First-principles data

r2SCAN gives Y2Pd2Pt4Si in I4/mmm a Si 3p orbital occupancy per atom of 2.8 and a DOS-weighted average of E − E_F over occupied Si 3p states of -5.12 eV. r2SCAN gives orthorhombic BaCa5Zn6 in Cmmm, No. 65 a dip position in the reflection spectrum of 630 nm and a reflectance at the dip of 56 %. r2SCAN+U predicts that monoclinic Cr(SeO3)2 in P2_1/c, No. 14 has an electron effective mass along an axis tilted 24 degrees from [101] of 1.8 m_0, an electron effective mass along the b axis of 2.2 m_0 and an electron effective mass along an axis tilted 11 degrees from [10−1] of 22 m_0. r2SCAN predicts that rhombohedral Sc4RhZnGa2 in R-3m, No. 166 has an electric field gradient V_zz at Ga of 0.62 ×10²¹ V/m², a gallium electric field gradient (EFG) asymmetry parameter of 0.00, a Ga NQCC (absolute value) of 2.58 MHz and a maximum gallium nuclear quadrupole resonance (NQR) frequency of 1.29 MHz.